Sc2RhAl (space group P4/mmm) by r²SCAN → abs. cross section per particle volume (small sphere in water, 400–700 nm) 16 μm²/μm³, abs. cross section per particle volume (small sphere in water, 700–1350 nm) 5.6 μm²/μm³